{"compound": "substrate-free HfO₂ film with a thickness of 6 cation layers, cut parallel to the (100) plane of the polar Pca21 crystal", "system": "c-axis polarization, NH-for-O substitution on both sides of the slab (1 per side, cell area 25 Å²)", "method": "PBEsol on r2SCAN+rVV10 geometries", "remark": "not checked against measurements", "surface energy (mean of both faces, relative to the crystal and free NH3 and H2O at 0 K) [J/m2]": 2.24, "E_form referenced to monoclinic P21/c bulk and free molecular NH₃ and H₂O at 0 K [meV per cation]": 649.3, "ΔE_bulk of the parent phase relative to the m-phase (P21/c) [meV per cation]": 60.0, "reaction energy ΔE per replacement of O with NH on the pristine film, consuming NH₃ and releasing H₂O (negative if favourable) [eV]": 0.961}